crystal  symmetry  case  theory  remark  result
CrMn2Ni  P4/mmm  -0.75% uniaxial strain along [100]  DFT-LDA  doubtful  density of states within about 0.2 eV of the Fermi level 1.121 states/eV per atom; mean Fermi velocity 1.930 10⁵ m/s; spin polarisation near the Fermi level -14.37 %; largest spin moment on one atom 2.795 μB
In2BNP2  Cm  -  rVV10  -  density of states within about 0.2 eV of the Fermi level 0.058 states/eV per atom
intermetallic LaY2In  P4/mmm  -  rev-vdW-DF2  -  density of states within about 0.2 eV of the Fermi level 1.003 states/eV per atom; mean Fermi velocity 2.908 10⁵ m/s
ZrMo2SiC4  P3m1  -  r2SCAN meta-GGA  -  density of states within about 0.2 eV of the Fermi level 0.322 states/eV per atom
tantalum silicide (TaSi)  Pnma  under uniaxial strain of -0.5% in the [001] direction  HSEsol+SOC  -  density of states within about 0.2 eV of the Fermi level 0.405 states/eV per atom; energy relative to the unstrained cell 0.452 meV/atom; uniaxial stress, positive in tension -1.884 GPa
intermetallic Ca3CuAg2  P4/mmm  -  DFT (PBEsol)  -  density of states within about 0.2 eV of the Fermi level 0.773 states/eV per atom; shear modulus (Hill average) 18.39 GPa; Young's modulus (Hill average) 48.23 GPa; elastic constant C11 63.38 GPa; elastic constant C12 30.89 GPa; elastic constant C13 35.09 GPa
AgCuGa  Cc  -  LDA (VWN)  -  density of states within about 0.2 eV of the Fermi level 0.285 states/eV per atom
intermetallic BaMn2Sn2  I4/mmm  under +2.25% shear between [100] and [001]  PBEsol+SOC  -  density of states within about 0.2 eV of the Fermi level 0.386 states/eV per atom; largest spin moment on one atom 3.731 μB; largest orbital moment on one atom, in size 0.016 μB
Sn2AsS  R-3m  -  r2SCAN meta-GGA  -  density of states within about 0.2 eV of the Fermi level 0.474 states/eV per atom; Drude plasma energy (mean over directions) 5.740 eV; Drude plasma energy (in the basal plane) 5.791 eV; Drude plasma energy (along c) 5.639 eV; resistivity times mean free path, ρλ (mean over directions) 12.87 10⁻¹⁶ Ω m²; resistivity times mean free path, ρλ (in the basal plane) 12.46 10⁻¹⁶ Ω m²
AlSe  Fm-3m  -  DFT-LDA  -  density of states within about 0.2 eV of the Fermi level 0.439 states/eV per atom; mean Fermi velocity 8.853 10⁵ m/s; energy relative to the R3m structure 201.3 meV/atom
Ta4Cr3  P6/mmm  +3.6% uniaxial strain along [0001], other dimensions held  DFT (PBEsol)  -  density of states within about 0.2 eV of the Fermi level 0.809 states/eV per atom; energy relative to the unstrained cell 22.81 meV/atom; uniaxial stress, positive in tension 12.91 GPa
Sc2Y2Se3S  Pm  -3% (001) biaxial strain  r2SCAN meta-GGA  -  density of states within about 0.2 eV of the Fermi level 0.259 states/eV per atom; energy relative to the unstrained cell 18.39 meV/atom; mean in-plane stress, positive in tension -4.648 GPa